Calculated properties

When a neutral O vacancy (site 1 of 2) in BaZrO3 (space group I4/mcm) (30-atom cell, from the pure elements) is calculated with DFT (PBEsol) (remark: doubtful: it includes the strain energy of another functional's geometry), the ΔE_f is 6.67 eV. When neutral antisite Li on the As sublattice in LiCoAs (space group No. 129) (24-atom supercell, referenced to the pure elements) is calculated with DFT (PBEsol), the ΔE_f is 2.22 eV.